Computed values

Q: What does PET-OMat-S (machine-learned potential) give for Co3PtSi4 (R3, #146)?
A: The shear modulus (Hill average) is 75.67 GPa, the Young's modulus (Hill average) is 202.3 GPa, the elastic constant C11 is 307.2 GPa, the elastic constant C12 is 154.0 GPa, the elastic constant C13 is 147.4 GPa and the elastic constant C33 is 349.1 GPa.